NiFe in R-3m, (10-10) surface, 5.7 Å film by DFT-PBE -> net magnetic moment 1.74 μB per atom
tungsten titanium carbide (WTi3C4) in R-3m, vanadium substitutional on titanium (site 1 of 2), 8.33% V substitution by DFT-PBEsol -> density of states within about 0.4 eV of the Fermi level 0.321 states/eV per atom
YIn3N4 in R-3m by DFT-PBEsol -> lattice constant a 3.352 Å, lattice constant c 32.04 Å, density 7.822 g/cm³, mean distance to the nearest neighbour 2.349 Å, mean distance from In to its 6 nearest neighbours 2.347 Å
Hg5Se4Te in I-4m2 by Stillinger-Weber (force field) -> volume 29.2 Å³ per atom